Computed values

wurtzite GaN, pair made of a substitutional Mn impurity at the Ga site and a substitutional Zn impurity at the Ga site, charge 0, spin 3/2, about Cs symmetry, nucleus: Ga with 4 N at 1.94 to 1.98 Å, 3.18 Å from the atom with the most spin, mean of 2 alike by DFT-HSE06 => ⁶⁹Ga quadrupole coupling constant 8.04 MHz, η$_Q$ 0.25, site spin magnetisation (Voronoi-cell integration) 0.005 electrons, atomic s spin population ρ$_s$ (PAW sphere) 0.002 electrons, PAW-sphere p spin population of the atom 0.003 electrons
monoclinic Ga$_2$O$_3$, pair made of a substitutional Ge impurity at the Ga site and a substitutional Mg impurity at the Ga site, charge +1, spin 1/2, on the Ga site with 4 O at a mean 1.84 Å and the Ga site with 6 O at a mean 2.00 Å, about C1 symmetry, nucleus: Ga with 4 O at 1.82 to 1.91 Å, 3.27 Å from the atom with the most spin by r2SCAN on HSE06 geometries (remark: the sign means little, as η is near 1) => ⁶⁹Ga quadrupole coupling constant 24.7 MHz